ordered Ga$_{0.75}$Al$_{0.25}$P (No. 215), O$_{P}$ center, chemically ordered alloy by r2SCAN (remark: this charge state isn't settled) => shortest O–Al bond length, q = +1 1.87 angstrom, O dopant offset from the lattice site at q = +1 0.36 angstrom, shortest O–Al bond length, q = 0 1.85 angstrom, O dopant offset from the lattice site at q = 0 0.56 angstrom, shortest O–Al bond length, q = -1 1.76 angstrom, O dopant offset from the lattice site at q = -1 0.79 angstrom